Calculated properties

Within MACE-MPA-0 (machine-learned potential), the strontium copper oxide SrCu₃O₄ (space group Cmmm, No. 65) (-1.5% uniaxial strain along [010]) is found to have an energy relative to the unstrained structure of 2.216 meV per atom and a uniaxial tensile stress (negative in compression) of -3.421 GPa.
Sr2AlNbO6 (space group Fm-3m) (-1% biaxial strain in the (110) plane) was studied in DFT (LDA), where its energy relative to the unstrained structure equals 3.187 meV per atom and its half-trace of the in-plane stress tensor (compression negative) equals -4.186 GPa.